At the vdW-DF3-opt2 level, BeHgS<sub>2</sub> in P-4m2 (uniaxial strain ε = -0.75% along [001]) shows a calculated band gap of 1.03 eV.
According to DFT-PBEsol, w-BAs has an ε(0) of 9.8.
At the r²SCAN+D3(BJ) level, C<sub>6</sub>Br<sub>4</sub>O<sub>6</sub>Ru<sub>2</sub> in C2/m (at 2 gigapascals) shows a longest Ru–X distance (X = first-shell neighbor) of 1.899 Å and a dilatation ΔV/V of -10.32 %.
At the DD-r²SCANH level, CsKAgSb in P2<sub>1</sub>/m shows a calculated direct band gap of 2.136 eV.
According to DFT-r2SCAN, Ga<sub>6</sub>P<sub>3</sub>As<sub>2</sub>Sb in P-4m2 has a lowest optical phonon frequency at Γ (imaginary shown as negative) of 52.46 cm^-1, a lattice thermal conductivity (κ<sub>xx</sub> + κ<sub>yy</sub> + κ<sub>zz</sub>)/3 at 300 K of 27.73 W/m-K, a lattice contribution to the thermal conductivity normal to the c axis at 300 K of 32.18 W/m-K and a Tr(κ<sub>L</sub>)/3 at 300 K with zero isotopic mass variance of 28.41 W/m-K.
According to MACE-MPA-0 (machine-learned potential), Al2In2PAsSb2 in Fmm2 has a bulk modulus of 56 GPa.
At the DFT-PBEsol level, IrCuAl2 in P-6m2 (on the lattice of NiCuAl2) (remark: without LO-TO splitting) shows a highest Γ-point phonon frequency of 397 cm^-1.
At the DFT-HSE06 level, BaCoF<sub>6</sub> in R-3m shows a maximum site-projected spin moment of 3.614 μ_B.
According to rSCAN, Ti<sub>3</sub>Ta<sub>3</sub>C<sub>4</sub>Si<sub>2</sub> in P3m1 has a density of states within about 0.4 eV of the Fermi energy of 0.349 states/eV per atom.
At the DFT-r2SCAN level, CaBi2TiO6 in R3 (remark: doubtful) shows a m<sub>e</sub>* of 1.70 m₀.
According to DFT-PBEsol, Y<sub>4</sub>PdZn<sub>2</sub>Al in R-3m (remark: without LO-TO splitting) has a highest Γ-point phonon frequency of 251 cm^-1.
At the PET-OMat-S+D3(BJ) (machine-learned potential) level, BaCaO2 (barium calcium oxide) in Pmma, #51 shows a volume of 17.8 Å³/atom.
At the AM05 level, MnGa12 in Im-3 shows a magnetic moment per atom of 0.03 μB/atom.
At the MGGAC level, Ge<sub>3</sub>P<sub>4</sub> in P-43m shows a calculated direct band gap of 0.868 eV.
According to EAM (force field), Mo<sub>3</sub>Cu in P2/m has a volume of 15.2 Å³/atom.
At the HISS level, Cu<sub>2</sub>CdSiSeTe<sub>3</sub> in Cm shows a volume of 26.5 Å³/atom.
At the DFT (LDA) level, TaIrRhZn in I-4m2 (-0.75% uniaxial strain along [001]) shows a density of states within about 0.2 eV of the Fermi energy of 0.287 states/eV per atom, a mean carrier speed at the Fermi energy of 7.151 10⁵ m/s, an E<sub>strain</sub> of 0.386 meV/atom and a uniaxial stress (tension positive) of -1.335 GPa.
At the EV93 level, K<sub>2</sub>PdH<sub>2</sub> in I4/mmm shows a mean clamped-ion dielectric constant of 4.871 and a static refractive index n(0) averaged over directions of 2.207.
At the DFT-r2SCAN level, TiSi in P4/mmm (lattice fixed to that of TiAl) shows a lowest optical phonon frequency at Γ (imaginary shown as negative) of 158.5 cm^-1.
According to DFT-HSE06, AgNa<sub>2</sub>LaI<sub>6</sub> in R3 has a calculated direct band gap of 3.779 eV.
At the WC level, VMoSi<sub>2</sub> in Pmm2 (lattice fixed to that of TiMoSi<sub>2</sub>) shows a density of states within about 0.2 eV of the Fermi energy of 0.754 states/eV per atom and a mean carrier speed at the Fermi energy of 4.066 10⁵ m/s.
At the rVV10 level, MgHg<sub>2</sub>ZnSe<sub>4</sub> in R3m (uniaxial strain ε = +0.8% along [0001]) shows a volume of 28.4 Å³/atom.
According to r²SCAN+D4, Cs<sub>2</sub>KRbCa<sub>4</sub>Sb<sub>4</sub> in I4mm has a calculated band gap of 1.95 eV.
According to MS-B86bl, Hf<sub>2</sub>Mo<sub>3</sub>Pt in R-3m (lattice fixed to that of Hf<sub>2</sub>Ta<sub>3</sub>Pt) has a density of states within about 0.2 eV of the Fermi energy of 1.050 states/eV per atom.